Calculated properties

Crystal	Case	Functional	Remark	Result
AlH(CH₃)/Al₃Ti(110) (Al termination, CH₃ precoverage 8.6 nm⁻²)	simulation cell of 1.4 nm² in the surface plane	rev-vdW-DF2	the surface itself rearranges; the layer rearranges into a lower form than its reference; an adsorbed state may be short-lived; the layer has a lower arrangement that the search missed; the layer is metastable	shortest bond from adsorbate Al to surface Al 2.61 Å; shortest bond from adsorbate Al to surface Ti 2.67 Å; shortest bond from adsorbate H to surface Ti 1.80 Å; Al-C bond length within the adsorbate 1.98 Å; C-H bond length within the adsorbate 1.10 Å; Al-H bond length within the adsorbate 1.81 Å
Al(CH₃)₂ on Al-terminated Al₃Ta(110) with 17.2 preadsorbed Al atoms per nm²	simulation cell of 1.4 nm² in the surface plane	rev-vdW-DF2	-	shortest bond from adsorbate Al to surface Al 2.84 Å; Al-C bond length within the adsorbate 1.99 Å; C-H bond length within the adsorbate 1.10 Å
Al(N(CH3)2)2Cp adsorbed on Al-terminated D023-ZrAl3(110)	-	rev-vdW-DF2	-	shortest bond from adsorbate Al to surface Al 2.78 Å; shortest bond from adsorbate Al to surface Zr 2.97 Å; shortest bond from adsorbate N to surface Al 2.04 Å; Al-N bond length within the adsorbate 2.00 Å; C-N bond length within the adsorbate 1.48 Å; Al-C bond length within the adsorbate 2.18 Å
AlHI on the (001) face of Al/Cu-terminated η2-CuAl in the b < c < a setting	-	rev-vdW-DF2	-	shortest bond from adsorbate Al to surface Al 2.49 Å; shortest bond from adsorbate Al to surface Cu 2.61 Å; shortest bond from adsorbate H to surface Al 1.82 Å; shortest bond from adsorbate I to surface Al 2.96 Å; Al-H bond length within the adsorbate 1.72 Å; Al-I bond length within the adsorbate 2.64 Å